Calculated properties

Task: estimate the r2SCAN with semicore states result for an In atom (bonded to 6 O at 2.13 to 2.23 Å) (the higher in coupling of 2 such) in In2O3 in the amorphous phase (defect-free, quenched sample 6) (remark: such values missed their lab check, which had only other elements; a learned potential made the glass).
Answer: C_Q (e²qQ/h) of ¹¹⁵In 162 MHz

Task: estimate the LAK on r2SCAN geometries result for an In atom (bonded to 6 O at 2.11 to 2.25 Å) in amorphous phase of In-Ga-Zn-O with 3:1:1 cation stoichiometry (defect-free, quenched sample 8) (remark: such values missed their lab check, which had only other elements; a learned potential made the glass).
Answer: C_Q (e²qQ/h) of ¹¹⁵In -118 MHz

Q: What does HSE06 on r2SCAN geometries give for an In atom (bonded to 4 O; 3.01 Å from the defect) at an O vacancy holding one H (charge +1; as H on metal; the missing O was bonded to 2 In and 2 Zn; nearest metals Zn at 2.2 Å, Zn at 2.3 Å, In at 2.3 Å, In at 2.6 Å and In at 3.0 Å) in amorphous In-Zn oxide (In:Zn = 2:1) (remark: such values missed their lab check, which had only other elements; a learned potential made the glass)?
A: The C_Q (e²qQ/h) of ¹¹⁵In is -223 MHz.

Task: estimate the HSE06 on r2SCAN geometries result for an In atom (bonded to 5 O; 3.99 Å from the defect) at interstitial H (charge -1; as H on metal; nearest metals In at 2.0 Å, In at 2.1 Å, In at 2.1 Å, In at 2.4 Å and In at 4.0 Å) in amorphous InGaO_x (In/Ga = 3/1) (remark: such values missed their lab check, which had only other elements; a learned potential made the glass; usually not the lowest form at this charge).
Answer: C_Q (e²qQ/h) of ¹¹⁵In -201 MHz

Q: What does HSE06 on r2SCAN geometries give for an In atom (with a share of the trapped electrons; neighbours O at 2.11, 2.17, 2.17 and 2.62 Å; nearest metal In at 2.78 Å; 3.29 Å from the defect) at interstitial H (charge -1; as a hydroxyl; nearest metals In at 2.7 Å, In at 2.7 Å, In at 2.9 Å, In at 3.3 Å and In at 3.3 Å) in amorphous InZnO_x (In/Zn = 5/1) (remark: such values missed their lab check, which had only other elements; a learned potential made the glass; metals trap two of the electrons, and in HSE06 such forms are almost never as stable as charge +1; includes a lasting rearrangement of the glass)?
A: The C_Q (e²qQ/h) of ¹¹⁵In is -386 MHz and the electric-field-gradient (EFG) asymmetry η is 0.09.

Q: What does LAK on r2SCAN geometries give for an In atom (bonded to 5 O; to 6 O without the defect; 2.87 Å from the defect) at an O vacancy with one H 4.1 Å away (charge -1; as H on metal; the missing O was bonded to 1 In and 2 Ga; the metals nearest to the vacant site are In at 1.6 Å, In at 1.6 Å, In at 2.9 Å, In at 3.2 Å and Ga at 3.5 Å) in amorphous InGaO_x (In/Ga = 2/1) (remark: such values missed their lab check, which had only other elements; a learned potential made the glass; metals trap two of the electrons, and in HSE06 such forms are almost never as stable as charge +1)?
A: The C_Q (e²qQ/h) of ¹¹⁵In is 290 MHz.